Q: What does r²SCAN+rVV10 on rev-vdW-DF2 geometries give for an ordered monolayer of the carboxylic acid C7HF5O2 (R-COOH → RCOO* + H*, R = pentafluorophenyl, H* on a surface anion) on clean anatase TiO2(101) surface (remark: this kind of calculation missed its lab check)?
A: The packing density with the lowest energy per molecule (out of 2.07, 2.58 and 3.45) is 2.58 molecules/nm².

Q: What does rev-vdW-DF2 give for an ordered monolayer of the alcohol C18H38O (R-OH → RO* + H*, R = octadecyl, H* on a surface anion) on clean alpha-Al2O3 (1-102) (remark: this kind of calculation missed its lab check)?
A: The packing density with the lowest energy per molecule (out of 2.74 and 4.11) is 4.11 molecules/nm².

Q: What does rev-vdW-DF2 give for an ordered monolayer of the alcohol C18H38O (R-OH → RO* + ½ H2, R = octadecyl) on clean Co(0001) single-crystal surface (remark: this kind of calculation missed its lab check)?
A: The packing density with the lowest energy per molecule (out of 3.81, 4.76 and 5.44) is 3.81 molecules/nm².

Task: estimate the r²SCAN+rVV10 on rev-vdW-DF2 geometries result for an ordered monolayer of the carboxylic acid C13H10O2 (R-COOH → RCOO* + ½ H2, R = biphenyl-4-yl) on clean Cu(100) single-crystal surface (remark: this kind of calculation missed its lab check).
Answer: packing density with the lowest energy per molecule (out of 3.94, 4.51 and 5.26) 4.51 molecules/nm²

Task: estimate the optB88-vdW on rev-vdW-DF2 geometries result for an ordered monolayer of the sulfonic acid C6H6O3S (R-SO3H → RSO3* + H*, R = phenyl, H* on a surface anion) on clean AlN(10-10) surface (remark: this kind of calculation missed its lab check).
Answer: packing density with the lowest energy per molecule (out of 2.59, 3.24 and 4.32) 3.24 molecules/nm²

Task: estimate the r²SCAN+rVV10 on rev-vdW-DF2 geometries result for an ordered monolayer of the phosphonic acid C11H25O4P (R-PO(OH)2 → RPO3H* + ½ H2, R = 11-hydroxyundecyl) on clean Au(111) single-crystal surface (remark: this kind of calculation missed its lab check; without the herringbone reconstruction).
Answer: packing density with the lowest energy per molecule (out of 3.43, 3.92 and 4.58) 4.58 molecules/nm²

Task: estimate the rev-vdW-DF2 result for an ordered monolayer of the carboxylic acid C19H38O2 (R-COOH → RCOO* + H*, R = octadecyl, H* on a surface anion) on bare tetragonal SrTiO3(001), SrO-ended (remark: this kind of calculation missed its lab check).
Answer: packing density with the lowest energy per molecule (out of 3.3 and 4.95) 3.30 molecules/nm²